[LAK ΔSCF on r2SCAN geometries] amorphous InGaZnO4 with a low mass density of 5.24 g cm⁻³, random atom, defects: none (remark: not checked against measurements; a learned potential made the glass): mean Zn 2p binding energy of 16 sites minus that of all Zn atoms in the defect-free film = 0.16 eV, Eb(Zn 2p, lowest of 16 sites) − Eb(Zn 2p, defect-free film mean) = -0.46 eV, maximum ΔEB(Zn 2p) over 16 sites, referenced to the mean for Zn in the defect-free film = 0.83 eV, 1-standard-deviation spread of the Zn 2p XPS chemical shift over 16 sites = 0.37 eV